Simulation summary

Task: estimate the r2SCAN+rVV10 result for tetragonal MnHgS2 (space group No. 115).
Answer: site magnetic moment (max.) 4.11 μB, saturation magnetization 0.00 T and E(lowest non-FM order) − E(FM) -105 meV per magnetic atom

Task: estimate the r2SCAN+rVV10 result for rhombohedral GaMgSbTe (space group No. 160).
Answer: net magnetic moment μ 0.0 μB/atom

Task: estimate the vdW-DF-cx result for hexagonal TaInS2 (space group No. 194).
Answer: mean atomic volume 20 Å³/atom

Task: estimate the HSE06 result for Li4ZnP2 (space group R3m).
Answer: mean atomic volume 14 Å³/atom

Q: What does r2SCAN give for monoclinic Ta3SbS6 (space group No. 8)?
A: The net magnetic moment μ is 0.0 μB/atom.

Task: estimate the r2SCAN+D4 result for orthorhombic AuLiS (space group No. 70).
Answer: ΔHf -0.8 eV atom⁻¹

Q: What does r2SCAN give for hexagonal CaLi5 (space group No. 191)?
A: The maximum phonon frequency ω_max at the Gamma point (no NAC) is 375 cm^-1 and the minimum optical vibrational frequency is -37 cm^-1.

Task: estimate the r2SCAN+rVV10 result for orthorhombic TiK2S3 (space group No. 63).
Answer: volumetric mass density 2.37 g/cm3, energy relative to competing phases -36 meV per atom and atomization energy per atom 4.27 eV atom⁻¹

Task: estimate the rev-vdW-DF2 result for o-LiBH4.
Answer: net magnetic moment μ 0.0 μB/atom

Q: What does r2SCAN+D4 give for monoclinic WO6S (space group No. 7)?
A: The static dielectric constant is 20.

Task: estimate the vdW-DF3-opt2 result for romarchite (SnO).
Answer: volumetric mass density 6.27 g/cm3 and energy relative to competing phases -33 meV per atom
In the lab, it shows a density of 6.446 g/cm³ (tetragonal, 273 K).

Q: What does r2SCAN, for the best-conducting or the mean polarisation give for tetragonal BiSrNaI2 (space group No. 129)?
A: The first plasmon energy Ep (best-conducting or mean polarisation) is 2.22 eV.

Task: estimate the r2SCAN result for chalcopyrite CaGeN2.
Answer: maximum thickness-mode coupling k_t² for longitudinal bulk acoustic waves 9.6 %, highest longitudinal piezoelectric charge constant 46.6 pC/N, piezoelectric coefficient e33 along the direction of its maximum 1.72 C/m², highest e31,f of a substrate-clamped film 4.25 C/m², maximum piezoelectric voltage constant g33 180.8 mV m/N and highest thin-film figure of merit for energy harvesting (e31,f²/ε) 96.7 GPa

Task: estimate the r2SCAN+rVV10 result for rhombohedral GaMgCl3 (space group No. 160).
Answer: ΔHf -1.6 eV atom⁻¹

Task: estimate the PBEsol result for tetragonal Be2Nb3 (space group No. 127).
Answer: logarithmic average phonon frequency ω_log 19.0 meV, intrinsic London penetration depth 59 nm, superconducting coherence length in the clean limit 47 nm, superconducting gap anisotropy on the Fermi surface 41 % and electron–phonon coupling constant times mean square phonon energy 530 meV²

Task: estimate the r2SCAN+rVV10 result for rhombohedral POBr3 (space group No. 160).
Answer: calculated smallest direct gap 3.31 eV